Computed values

r²SCAN+rVV10 predicts that a shorted capacitor of tetragonal (P4mm) PbTiO3 (001) between Pt(001) electrodes (25 cation planes thick, ending in TiO2, fcc Pt strained to fit the film, abrupt single-domain model, at the interface that the polarization points toward) (remark: not checked against measurements) has an areal density of Ti(film)–Pt(electrode) contacts of 26.6 per nm², a min. contact length (film Ti to electrode Pt) of 2.83 Å and a mean interfacial bond length between film Ti and electrode Pt of 2.83 Å.